DFT results

Q: What does PBEsol give for NiCuGa₂ (space group I4̄m2, No. 119)?
A: The θD^el is 328.6 K.